Computed values

The O_As-H_i complex in ZB GaAs (charge +2, Cs symmetry, atom: the defect's O, with 1 H and 2 Ga as neighbours) was studied in r²SCAN, where its single-atom (Einstein) wavenumber (stiffest axis, with all other atoms held) equals 906 cm-1, its single-atom (Einstein) wavenumber (middle axis, with all other atoms held) equals 384 cm-1 and its single-atom (Einstein) wavenumber (softest axis, with all other atoms held) equals 263 cm-1.